## non-crystalline Ga2O3, O atom (bonded to 3 Ga; 3.30 Å from the defect) at an O vacancy (charge +2; the missing O was bonded to 3 Ga; nearest metals Ga at 1.9 Å, Ga at 2.0 Å, Ga at 2.1 Å, Ga at 2.7 Å and Ga at 2.9 Å)
HSE06 on r2SCAN geometries results
remark: such values missed their lab check; a learned potential made the glass
¹⁷O quadrupolar coupling constant C_Q: 6.31 MHz